DFT results

- CuTi2ZrN (#123): DFT (PBEsol) mean atomic volume 14 Å3/atom